VASP (PBEsol, Makov-Payne) gives three-coordinated vacancy in HfO2 (Δμ(O) = −3.9 eV) a relaxation energy for the first trapped electron of 1.08 eV, a correlation energy (U) of 0.479 eV and an E_binding of 0.000 eV.